Q: What does DFT-r2SCAN give for orthorhombic perovskite ZnGeO3 (temperature: 300 K)?
A: The frequency ω at which the normalized cumulative κL of 100 nm grains reaches 50% is 102 cm-1 and the frequency ω at which the normalized cumulative κL of 100 nm grains reaches 90% is 319 cm-1.

Q: What does DFT-r2SCAN give for SnB4S7 (No. 31)?
A: The largest thickness-shear coupling k² is 1.4 %, the maximum effective transverse piezoelectric stress constant of a clamped thin film is 0.22 C m⁻² and the max. energy harvesting FoM is 0.45 GPa.